crystal	system	functional	remark	C-C distance in the transition state (breaking bond) [Å]	magnitude of the transition state's imaginary frequency (rigid slab) [cm-1]	net Bader charge on the adsorbate in the transition state [e]	zero-point correction to the forward barrier [eV]
the reaction star-C4* → CCC* + C* on Si-terminated NiSi2(111)	star-C4: three bare carbon atoms around a fourth	rev-vdW-DF2	the surface itself rearranges; the barrier may be far too high, as the path may not begin at the reactant's lowest pose	1.88	451	-3.82	-0.12
dissociation step *CHCHC → *CHC + *CH on the (10-11) facet of Ru	-	rev-vdW-DF2	-	1.81	344	-1.09	-0.08
dissociation step *CHCHCCO → *CHCHC + *CO on the (111) facet of Ir	-	rev-vdW-DF2	-	1.81	414	-0.57	-0.04
decomposition of surface-bound CHCHCHCCH to surface-bound CHCHCH and CHC on silicon-terminated TaSi2(10-12)	-	rev-vdW-DF2	-	2.25	376	-2.89	-0.10
fragmentation of surface-bound CHCCH into surface-bound CHC and CH on the silicon-terminated (10-11) face of MoSi2 in its hexagonal form	-	rev-vdW-DF2	-	2.31	152	-3.33	-0.07
dissociation of adsorbed CHC into adsorbed CH and adsorbed atomic carbon on the Si-terminated (111) surface of C54 TiSi2	-	rev-vdW-DF2	the surface itself rearranges	2.11	258	-3.26	-0.05
the reaction CCCC* → 2 C2* on Mo(110)	-	rev-vdW-DF2	-	1.91	380	-2.50	-0.04
Rh(211): C2H4* → 2 CH2*	-	rev-vdW-DF2	-	1.97	522	-0.29	-0.08
decomposition of adsorbed CHCHCCCHCHCC to adsorbed CCCHCHCC and adsorbed C2H2 on Al/Ir-terminated IrAl(110)	-	rev-vdW-DF2	-	2.12	360	-2.54	-0.09
the reaction C2H6* → 2 CH3* on Al/Ni-terminated NiAl(110)	-	rev-vdW-DF2	the surface itself rearranges	2.04	501	-0.15	-0.13
dissociation step *CH3C(CH)N → *CH3CN + *CH on the (110) facet of W	-	rev-vdW-DF2	-	1.91	394	-1.95	-0.10
decomposition of adsorbed CHCHCH to adsorbed C2H2 and adsorbed CH on Al/Co-terminated CoAl(110)	-	rev-vdW-DF2	-	1.86	415	-1.85	-0.03
splitting of adsorbed C2 into 2 adsorbed carbon atoms on the silicon-terminated (110) face of Mo3Si	-	rev-vdW-DF2	-	2.10	296	-2.58	-0.08
C2H4_ads → 2 CH2_ads on TiSi(210) (Si termination, b < c < a)	-	rev-vdW-DF2	-	2.06	476	-1.36	-0.08
decomposition of adsorbed CHCHCH to adsorbed C2H2 and adsorbed CH on Ni/Si-terminated NiSi(111)	-	rev-vdW-DF2	a much lower path may exist	2.24	235	-3.08	-0.10